Within DFT-r2SCAN, cubic RuSeS (P213) (carriers: electrons, per-atom: 0.1) is found to have a superconducting temperature with 0.1 electrons per atom in r2SCAN of 1.5 K, a superconducting temperature by anisotropic theory with 0.1 electrons per atom in r2SCAN of 1.5 K, an electron-phonon coupling λ with 0.1 electrons per atom in r2SCAN of 0.43 and a logarithmic mean energy of the phonons that couple with 0.1 electrons per atom in r2SCAN of 23.7 meV.